{"compound": "BaGe7As6P6", "space_group": "P-1", "method": "rVV10", "remark": "doubtful: it includes the strain energy of another functional's geometry", "energy of mixing from BaGe7P12 and BaGe7As12 in the R-3 structure [meV/atom]": 15.55}